## Si(110) surface with each topmost Si atom bonded to one H atom, etch step (*Si)(*SiH)2SiH + HCl(g) → (*SiH)2SiHCl + *SiH (HCl breaking the Si-Si back bond), 1.25 nm² surface cell
transition-state theory on RPBE//r2SCAN+rVV10 results
remark: r2SCAN+rVV10 missed its lab check on barriers
log₁₀ of the barrier-crossing rate (s⁻¹ per free site) from the gas phase at 25 °C and 1 Torr: -39.4
log₁₀ of the barrier-crossing rate (s⁻¹ per free site) from the gas phase at 250 °C and 1 Torr: -21.1
log₁₀ of the barrier-crossing rate (s⁻¹ per free site) from the gas phase at 600 °C and 1 Torr: -11.3

## SiO2(101) surface in the α-cristobalite phase with a silanol number of 4.9 OH/nm² (single silanols), etch step (*O)SiF3 + CF2(g) → SiF3-CF2-*O (CF2 inserting into the Si-O back bond; once the site has reacted with 2 HF), 1.63 nm² surface cell
transition-state theory on HSE06-D3(BJ)//r2SCAN+rVV10 with a ωB97M-V cluster correction results
remark: r2SCAN+rVV10 missed its lab check on barriers
log₁₀ of the barrier-crossing rate (s⁻¹ per free site) from the gas phase at 25 °C and 1 Torr: -13.8
log₁₀ of the barrier-crossing rate (s⁻¹ per free site) from the gas phase at 250 °C and 1 Torr: -7.9
log₁₀ of the barrier-crossing rate (s⁻¹ per free site) from the gas phase at 600 °C and 1 Torr: -4.6
log10 k (k in s⁻¹, reaction from the adsorbed state, 25 °C): -7.3
log10 k (k in s⁻¹, reaction from the adsorbed state, 250 °C): 0.5
log10 k (k in s⁻¹, reaction from the adsorbed state, 600 °C): 4.6